Computed values

Compound	Space group	Functional	Remark	Result
Y4ZrRh5	#123	r2SCAN	-	color coordinate L* 71; CIE 1976 a* coordinate 6; yellowness (b*) 11; CIELAB chroma C* 12
In3UI2Br6	#12	r2SCAN+U	-	average electron effective mass 0.59 mₑ
MgTiIr4Zn2	P4/mmm	r2SCAN	metallic, and in good metals electrons carry most of the heat	B/G 2.18; longitudinal speed of sound 4.94 km/s; transverse sound velocity 2.63 km/s; Debye-averaged speed of sound 2.94 km/s; Debye temperature TD 363 K; κL,min 0.97 W/m·K
Ti2CuAl	#123	r2SCAN	-	imaginary part of the interband dielectric function at 3 eV 12; imaginary part of the interband dielectric function at 5 eV 7.4
La3RhGa3Ge2	#189	r2SCAN	-	reflectivity at 450 nm 52 %; reflectivity at 550 nm 53 %; reflectivity at 633 nm 53 %; reflectivity at 650 nm 52 %
SrNi2Fe2O7	I4/mmm	r2SCAN+U	-	plasma energy ħω_p 2.34 eV; rms band velocity at the Fermi level 3.49 ×10⁵ m/s; electrical resistivity times electron MFP 31.6 ×10⁻¹⁶ Ω m²; lowest free-carrier plasma energy 0.61 eV; largest intraband plasma frequency 2.83 eV; resistivity–mean free path product along the best axis 21.5 ×10⁻¹⁶ Ω m²
Ca2BiPtO6	#14	r2SCAN	-	B/G 2.53; longitudinal speed of sound 5.40 km/s; transverse sound velocity 2.75 km/s; Debye-averaged speed of sound 3.08 km/s; Debye temperature TD 389 K; κL,min 1.1 W/m·K
Mo3CrB4	#44	r2SCAN	-	mean Mo Bader volume 12.5 Å³; mean Cr Bader volume 9.1 Å³; mean B Bader volume 8.2 Å³
LiLa4Cd3	#139	r2SCAN	-	ρ × λ (worst axis) 19.8 ×10⁻¹⁶ Ω m²; transport spin polarization Pt -22 %
AuBiSb	#5	r2SCAN+rVV10	-	bare intraband plasma frequency ħω_p 4.99 eV; lowest of the three principal unscreened plasma energies 2.00 eV; energy of the lowest plasmon mode 13.36 eV; localised surface plasmon Q factor (−ε1/ε2) for 633 nm light 0.04; opaque-surface solar absorptance α_sol 36 %; luminous transmittance T_lum for a 10 nm thin film 17 %
C8H24FeN2Se10Sn4	I-4	r2SCAN+rVV10	-	effective density of states in the valence band at room temperature 1.2e+20 cm^-3; separation of the two highest valence bands in the VBM spin channel 1.43 eV; ΔE to VB top of opposite spin 0.64 eV
La5CuZn4	#123	r2SCAN	-	average net Bader charge per La atom 1.13 e; average net Bader charge per Cu atom -1.24 e; average net Bader charge per Zn atom -1.11 e
ScRhP	#62	r2SCAN	-	single-crystal elastic constant C44 104 GPa; single-crystal elastic constant C55 101 GPa; single-crystal elastic constant C66 106 GPa
Ca2ZnIn2	#12	r2SCAN	-	plasma energy ħω_p 3.77 eV; rms band velocity at the Fermi level 5.23 ×10⁵ m/s; electrical resistivity times electron MFP 19.3 ×10⁻¹⁶ Ω m²; lowest free-carrier plasma energy 3.02 eV; largest intraband plasma frequency 4.58 eV; resistivity–mean free path product along the best axis 13.3 ×10⁻¹⁶ Ω m²
NbV4Sn	#216	r2SCAN	-	Nb 4d projected DOS at the Fermi level (states/eV per Nb atom) 1.46; V 3d projected DOS at the Fermi level (states/eV per V atom) 1.52; Sn 5s projected DOS at the Fermi level (states/eV per Sn atom) 0.010; Sn 5p projected DOS at the Fermi level (states/eV per Sn atom) 0.16
Ra2UZrO6	Fm-3m	r2SCAN+U	-	V/N 16.7 Å³ per atom
CrTiVO6	P42nm	r2SCAN+U	-	net magnetic moment μ 0.33 μ_B/atom
La2Co2PdP4	#115	r2SCAN	-	shortest Co–P distance 2.29 Å; nearest-neighbour P–P distance 2.36 Å; shortest Pd–P distance 2.45 Å; shortest La–P distance 3.01 Å
C11H11N9O3	P-1	r2SCAN+rVV10	-	shortest H–N distance 1.01 Å; shortest C–H distance 1.08 Å; shortest C–O distance 1.21 Å; nearest-neighbour N–N distance 1.27 Å; shortest C–N distance 1.32 Å
Ba5Ga2Sn	#140	r2SCAN	-	magnetisation μ0M 0.058 T; spin polarization P at the Fermi energy 63 %
Ca3Mg2Al4	#12	r2SCAN	-	bulk modulus K 43 GPa
C13H7Cl2FO2	#4	r2SCAN+rVV10	-	heat of formation -0.24 eV per atom
Sr4IrGa3	#25	r2SCAN	-	bare intraband plasma frequency ħω_p 2.57 eV; lowest of the three principal unscreened plasma energies 2.01 eV; energy of the lowest plasmon mode 10.56 eV; opaque-surface solar absorptance α_sol 49 %; luminous transmittance T_lum for a 10 nm thin film 37 %; width of the energy range where the principal components of Re ε differ in sign 0.00 eV
CrNi5P	#123	r2SCAN	-	heat of formation -0.23 eV per atom